Sc7Sb (Fm-3m) by r²SCAN => CIE L* 78, CIE 1976 a* coordinate 2, b* (CIELAB color) 2, C*ab 3
SrMg2ZnIn (I4mm) by r²SCAN => average Bader volume per Sr atom 21.8 Å3, average Bader volume per Mg atom 10.6 Å3, average Bader volume per Zn atom 39.9 Å3, average Bader volume per In atom 47.5 Å3
monoclinic Fe3 Ir4 W1 (C2/m), Ir-193 Moessbauer spectrometry by r²SCAN => mean isomer shift δ with respect to metallic iridium 0.69 mm/s
triclinic K4 O3 Zn1 (P-1) by r2SCAN shifted to the HSE06 gap => refractive index extrapolated to infinite wavelength 1.70, electronic part of the relative permittivity (εel) 2.90, real part of the complex refractive index at 589 nm 1.75, birefringence in the long-wavelength limit 0.042, refractive-index anisotropy at 589 nm 0.058, Abbe value 19